Calculations on cubic Na3As (Fm-3m, #225) (temperature: 600, bands: hse06, doping: 21) with r2SCAN's bands fitted to HSE06's (without spin-orbit coupling) yield a HSE06 bandgap used in the calculation (negative if the bands overlap) of 0.89 eV.